| Crystal | Case | Functional | Bader charge of the Na atom (defect charge +1) [e] |
|---|---|---|---|
| rhombohedral Bi₂Se₃ | Naᵢ center | r²SCAN+rVV10 | 0.83 |